sodium plutonium bromide (NaPu3Br8) in R-3m, no. 166
functional: r2SCAN+rVV10
Na–Br nearest-neighbor distance: 2.95 Å
Pu–Br nearest-neighbor distance: 2.96 Å